Formula	Space group	Case	Functional	Atomic volume [Å³/atom]
Ca2CoTeO6	P21/c, no. 14	ferromagnetic (001) planes stacked antiferromagnetically	DFT (PBEsol)	11.6
SeS2	P63/mmc, no. 194	-	rev-vdW-DF2	20.9